Within r2SCAN on HSE06 geometries, a Si-on-C antisite defect next to Ga incorporated on the Si sublattice (SiC–GaSi) in 4H-silicon carbide in P6_3mc, hexagonal (4H polytype, charge 0, spin 1/2, on the hexagonal site of Si and the quasi-cubic site of C, about Cs symmetry, nucleus: Si with 3 C at 1.87 to 1.88 Å and 1 Si at 2.15 Å, 2.15 Å from the atom with the most spin, mean of 2 alike) (remark: the isotropic part lacks core polarization) is found to have an isotropic ²⁹Si hyperfine coupling a of 5.53 MHz and an axial ²⁹Si hyperfine coupling b (A∥ = a + 2b) of -2.65 MHz.
A substitutional S impurity next to a substitutional Ge impurity (SSi–GeSi) in silicon (charge +1, spin 1/2, about C3v symmetry, nucleus: Si with 4 Si at 2.35 to 2.36 Å, 3.65 Å from the atom with the most spin, mean of 3 alike) was studied in DD-PBE0 on HSE06 geometries (remark: the isotropic part lacks core polarization), where its isotropic ²⁹Si hyperfine coupling a equals -21.6 MHz and its axial ²⁹Si hyperfine coupling b (A∥ = a + 2b) equals -1.51 MHz.